Computed values

Crystal & Symmetry & System & Theory & Remark & Result \\
\hline
diffusion of the pair of substitutional Ge and a vacancy on Al sites along the Σ5 (310)[001] symmetric tilt grain boundary in L12 Al3Sc & - & - & DFT-PBEsol & not checked against measurements & migration energy along [001] 1.43 eV; migration energy along [1$\bar{3}$0] 2.21 eV; excess migration barrier over bulk for the easiest direction 0.28 eV; migration barrier in the easiest direction minus the bulk's, plus the segregation energy -1.27 eV \\
NbSi2 & P6222 & Pd migration by the interstitial mechanism & RPBE on r²SCAN geometries & not checked against measurements & migration energy along [100] 1.22 eV; migration barrier in all three dimensions 1.58 eV; dissolution energy of Pd at the rate-limiting saddle point (reference: bulk palladium) 3.82 eV \\
ZrN & Fm$\bar{3}$m & Rh diffusion by exchange with a vacancy, substituting for Zr, as a complex with a vacant Zr site & PBEsol on r²SCAN geometries & not checked against measurements; activation energies built on it missed their lab check & migration barrier in all three dimensions 2.62 eV; energy of the highest solute–vacancy exchange transition state above the lowest-energy solute–vacancy pair 2.62 eV \\
WN & Pm$\bar{3}$m & migration of the Pt interstitial & optB86b-vdW on r²SCAN geometries & not checked against measurements & migration barrier in all three dimensions 4.06 eV; dissolution energy of Pt at the rate-limiting saddle point (reference: bulk platinum) 7.72 eV; true interstitial energy above the ground-state configuration on a host lattice site 0.73 eV; E$_{m}$ for the direct interstitial mechanism, solute never residing on a host site 3.33 eV \\